Computed values

glassy InGaZnO4, Zn atom (bonded to 5 O; 2.47 Å from the defect) at interstitial H (charge -1; as a hydroxyl; nearest metals Zn at 2.5 Å, Zn at 2.5 Å, Ga at 2.7 Å, In at 2.9 Å and Ga at 3.0 Å) | r2SCAN (remark: such values missed their lab check; a learned potential made the glass; it may ionize in a larger cell; metals trap two of the electrons, and in HSE06 such forms are almost never as stable as charge +1) | electric quadrupole interaction constant C_Q(⁶⁷Zn) -30.5 MHz | EFG asymmetry parameter η 0.48